First-principles data

a thermal average over PBEsol's bands (fitted to HSE06's) gives trigonal Cd2LaTlSe4 (P-3m1, no. 164) (carriers: electrons) a HSE06 conductivity effective mass of electrons of 0.179 m_0.